Calculated properties

orthorhombic CdAlAsO (Pca2_1, #29) was studied in BLYP, where its hole mass (harmonic mean over directions) equals 0.572 m_e.
monoclinic La3NOSeS (Cm, #8) was studied in r2SCAN+D3(BJ)-ATM (remark: doubtful), where its hole mass (harmonic mean over directions) equals 1.607 m_e.
Within PBEsol, monoclinic Lu3AgO6 (P2/m, #10) is found to have a hole mass (harmonic mean over directions) of 1.889 m_e.
Within r2SCAN, rhombohedral InAl4P3As2 (R3m, #160) is found to have a hole mass (harmonic mean over directions) of 0.354 m_e.